First-principles data

compound & system & theory & remark & peak absorption cross section at the oxygen K edge (1st peak out of 3) [Mb] & absolute height of the 2nd of 3 peaks in the oxygen K-edge absorption spectrum [Mb] & σ_peak (O K-edge XAS, peak 3 of 3) [Mb] \\
\hline
amorphous InGaZnO4 quenched at 3 K/ps & O atom (neighbours Ga at 1.86 Å (which has 4 O), Ga at 1.89 Å (4 O), In at 2.17 Å (4 O); 2.4 Å from the defect) at an O vacancy (charge 0; the missing O was bonded to 2 In and 1 Ga; nearest metals In at 1.4 Å, In at 2.3 Å, Ga at 2.4 Å, In at 3.1 Å and Zn at 3.2 Å), smeared by 1 eV, energy axis anchored to the peak position measured for ZnO & LAK with a full core hole on r2SCAN geometries & not checked against measurements; a learned potential made the glass & 1.00 & 0.91 & 0.41 \\